WC predicts that hexagonal Al3PtIr2Ti3 in P-62m, No. 189 has a N(E) within ~0.2 eV of E_F of 0.383 states/eV per atom. DFT (LDA) predicts that tetragonal Ga4Ti2Lu in I4/mmm, No. 139 (+2.4% uniaxial strain along [001]) has a N(E) within ~0.2 eV of E_F of 0.859 states/eV per atom. DFT-PBEsol gives V3Mo3Au2 in R32 (on the lattice of V3Mo3Ni2) a N(E) within ~0.2 eV of E_F of 1.208 states/eV per atom. rev-vdW-DF2 gives orthorhombic GaRu3NbTi in Amm2, No. 38 (+1.5% uniaxial strain along [001]) a N(E) within ~0.2 eV of E_F of 0.206 states/eV per atom. HSE12 predicts that Fe2Co in P-3m1 has a N(E) within ~0.2 eV of E_F of 0.139 states/eV per atom, a DOS spin polarization near E_F of 62.12 % and a maximum site-projected spin moment of 3.438 μ_B. MN15-L predicts that tetragonal IrLaAs in I41md, No. 109 (+1% biaxial strain in the (100) plane) has a N(E) within ~0.2 eV of E_F of 0.509 states/eV per atom. mBEEF gives orthorhombic AuV in Pmma, No. 51 (on the lattice of VPt) (remark: doubtful: the cell isn't fully relaxed) a N(E) within ~0.2 eV of E_F of 0.862 states/eV per atom and a mean carrier speed at the Fermi energy of 3.012 10⁵ m/s. DFT (LDA) predicts that hexagonal RhMo in P-6m2, No. 187 (on the lattice of RuRh) has a N(E) within ~0.2 eV of E_F of 0.824 states/eV per atom and a mean carrier speed at the Fermi energy of 5.417 10⁵ m/s.